DFT results

[r2SCAN] AsGa6P4Sb (C222), P_Ga^0 (next to 4 P), 48-site supercell: calculated E_gap (HOMO-LUMO) = 0.354 eV
[HSE06] AuCuTeSe3 (P21/m), Nb substituting for Te, 1 in 4: calculated E_gap (HOMO-LUMO) = 0.000 eV
[LDA] AsGaInP (P2), Cd_In (site 1 of 2), site fraction 1/6: calculated E_gap (HOMO-LUMO) = 0.000 eV
[LDA] Cd6S2Se3Te (P3m1), V_Cd^0 (site 6 of 6), 48-site supercell: calculated E_gap (HOMO-LUMO) = 0.000 eV
[r²SCAN-L] Ge7Si4Sn (Pm), V_Ge^0 (site 2 of 7), 24-site supercell: calculated E_gap (HOMO-LUMO) = 0.000 eV
[PBEsol] AsCsNa2 (Pmmn), Li_Na, site fraction 1/16: calculated E_gap (HOMO-LUMO) = 0.177 eV
[PBEsol] Ba2ScTaO6 (P4/mmm), neutral Ta interstitial, 30-atom cell: calculated E_gap (HOMO-LUMO) = 0.000 eV
[PBEsol] AlCoCuTa (F-43m), Mn_Co, site fraction 1/8 (remark: doubtful: the moment doesn't fit the electron count, so bands are partly filled on this k-mesh): calculated E_gap (HOMO-LUMO) = 0.000 eV
[PBEsol] La4LuO9Sc (Cm), N_O (site 1 of 9), site fraction 1/18: calculated E_gap (HOMO-LUMO) = 0.576 eV
[HSE06] In4Ga4As7Sb (Pm), Mg substituting for In (site 4 of 4), 1 in 8: calculated E_gap (HOMO-LUMO) = 0.000 eV
[optB86b-vdW] antiperovskite Ba3OSn (Pm-3m): calculated E_gap (HOMO-LUMO) = 0.000 eV
[HSE06] HfTe6Ti2, Bi_Ti in a sheet, site fraction 1/8: calculated E_gap (HOMO-LUMO) = 0.000 eV
[PBEsol+D3(BJ)] Al4GaN2P3 (I-4m2): calculated E_gap (HOMO-LUMO) = 0.000 eV
[LDA] AlIn2P3 (Pm), V_P^0 (site 6 of 6), 24-site supercell: calculated E_gap (HOMO-LUMO) = 0.000 eV
[SOGGA] stannite Cu2HgS4Sn, Si_S, x_Si = 25%: calculated E_gap (HOMO-LUMO) = 0.000 eV
[HSE06] wakefieldite (O4VY), Cr_V, site fraction 1/8: calculated E_gap (HOMO-LUMO) = 2.387 eV, total magnetization of the cell = 1 μB, highest spin magnetic moment among all atomic sites = 0.860 μB